Computed values

formula & system & functional & remark & energy relative to the polar Pca21 phase [meV per formula unit] \\
\hline
antipolar orthorhombic (Pbca) ZrO2 doped with 18.8 cat.% Sc, charge-compensated by oxygen vacancies on 4.69% of the O sites & stress-free, Zr26Sc6O61 SQS supercell, one configuration & HSE06 on r²SCAN+rVV10 geometries & not checked against measurements; a more distorted form of the stress-free polar phase is lower & -24.2 \\
nickel-doped tetragonal ZrO2 (space group P42/nmc) with Ni on 3.12% of its cation sites and compensating vacancies on 1.56% of its O sites & stress-free, Zr31NiO63 SQS supercell, one configuration & r2SCAN meta-GGA & the same calculation in r2SCAN+rVV10 missed its lab check & 23.0 \\